formula	space group	case	method	result
Hf3Pd2NiGaAl2	Amm2	(010) surface, 18.2 Å film	LDA	theoretical band-gap energy 0.00 eV
MoPt4	I4/mmm	-	EAM (force field)	bulk elastic modulus 233 GPa